Calculations on gaseous CH2ClI (name: chloroiodomethane) with binary-encounter-Bethe (BEB) theory on Hartree-Fock orbitals with an ωB97M-V threshold (remark: not checked against measurements) yield a total cross section for ionization by electron impact at 10 eV of 0.142 Å², a total cross section for ionization by electron impact at 12 eV of 1.04 Å², a total cross section for ionization by electron impact at 15 eV of 2.73 Å², a total cross section for ionization by electron impact at 20 eV of 5.37 Å², a total cross section for ionization by electron impact at 30 eV of 8.64 Å² and a total cross section for ionization by electron impact at 50 eV of 10.9 Å².